First-principles data

According to LAK on r²SCAN geometries, an In atom (bonded to 5 O; 3.87 Å from the defect) at an O vacancy holding one H (charge +1; as H on metal; the missing O was bonded to 2 In and 1 Ga; nearest metals In at 2.0 Å, In at 2.2 Å, Ga at 2.9 Å, Ga at 3.1 Å and Zn at 3.2 Å) in low-density a-InGaZnO4 model with ρ = 5.53 g·cm⁻³ (remark: such values missed their lab check, which had only other elements; a learned potential made the glass) has a ¹¹⁵In quadrupolar coupling constant C_Q of -227 MHz.